Computed values

At the HSE06+D3 level, monoclinic BeF4Pb in P2_1, #4 shows a calculated energy band gap of 6.9 eV.
According to DFT (r2SCAN), α-MoSi2 in I4/mmm has a calculated energy band gap of 0.0 eV.